First-principles data

Task: estimate the RPBE result for a Ge atom occupying a Si lattice site (Ge(Si)) in titanium disilicide (space group Fddd) (a < b < c) (remark: not checked against measurements).
Answer: relative formation energy of Ge (most stable site = 0) under extreme Ti-rich conditions, at which a native defect forms at no energy cost 0.00 eV, relative formation energy of Ge (most stable site = 0) under extreme Si-rich conditions, at which a native defect forms at no energy cost 0.14 eV and E_f − E_f,min for Ge sites at mid-range chemical potentials 0.00 eV

Q: What does RPBE give for a Ge atom occupying a Si lattice site (Ge(Si)) in vanadium disilicide (space group P6_222) (remark: not checked against measurements)?
A: The relative formation energy of Ge (most stable site = 0) under extreme V-rich conditions, at which a native defect forms at no energy cost is 0.00 eV, the relative formation energy of Ge (most stable site = 0) under extreme Si-rich conditions, at which a native defect forms at no energy cost is 0.00 eV and the E_f − E_f,min for Ge sites at mid-range chemical potentials is 0.00 eV.

Task: estimate the DFT-PBEsol result for a Ge atom occupying a Ni lattice site (Ge(Ni)) in nickel monoaluminide (space group Pm-3m) (remark: not checked against measurements).
Answer: relative formation energy of Ge (most stable site = 0) under extreme Ni-rich conditions, at which a native defect forms at no energy cost 2.44 eV, relative formation energy of Ge (most stable site = 0) under extreme Al-rich conditions, at which a native defect forms at no energy cost 0.44 eV and E_f − E_f,min for Ge sites at mid-range chemical potentials 1.44 eV

Q: What does RPBE give for Ge on Mo's site in MoSi2 (space group I4/mmm) (remark: not checked against measurements; may not be converged with the cell's size)?
A: The relative formation energy of Ge (most stable site = 0) under extreme Mo-rich conditions, at which a native defect forms at no energy cost is 8.15 eV, the relative formation energy of Ge (most stable site = 0) under extreme Si-rich conditions, at which a native defect forms at no energy cost is 0.12 eV and the E_f − E_f,min for Ge sites at mid-range chemical potentials is 4.14 eV.

Q: What does DFT-PBEsol give for Ge on Ta's site in TaSi2 (space group P6222) (remark: not checked against measurements)?
A: The relative formation energy of Ge (most stable site = 0) under extreme Ta-rich conditions, at which a native defect forms at no energy cost is 6.26 eV, the relative formation energy of Ge (most stable site = 0) under extreme Si-rich conditions, at which a native defect forms at no energy cost is 0.04 eV and the E_f − E_f,min for Ge sites at mid-range chemical potentials is 3.15 eV.

Task: estimate the DFT-PBEsol result for a Ge atom occupying a Si lattice site (Ge(Si)) in dinickel silicide (space group Pnma) (remark: not checked against measurements).
Answer: relative formation energy of Ge (most stable site = 0) under extreme Ni-rich conditions, at which a native defect forms at no energy cost 0.00 eV, relative formation energy of Ge (most stable site = 0) under extreme Si-rich conditions, at which a native defect forms at no energy cost 0.00 eV and E_f − E_f,min for Ge sites at mid-range chemical potentials 0.00 eV

Task: estimate the DFT-PBEsol result for a Ge atom occupying a Si lattice site (Ge(Si)) in cobalt disilicide (space group Fm-3m) (remark: not checked against measurements).
Answer: relative formation energy of Ge (most stable site = 0) under extreme Co-rich conditions, at which a native defect forms at no energy cost 0.00 eV, relative formation energy of Ge (most stable site = 0) under extreme Si-rich conditions, at which a native defect forms at no energy cost 0.21 eV and E_f − E_f,min for Ge sites at mid-range chemical potentials 0.00 eV

Task: estimate the DFT (r2SCAN) result for Ge on Cu's site in CuAl2 (space group I4/mcm) (remark: not checked against measurements).
Answer: relative formation energy of Ge (most stable site = 0) under extreme Cu-rich conditions, at which a native defect forms at no energy cost 1.24 eV, relative formation energy of Ge (most stable site = 0) under extreme Al-rich conditions, at which a native defect forms at no energy cost 0.00 eV and E_f − E_f,min for Ge sites at mid-range chemical potentials 0.58 eV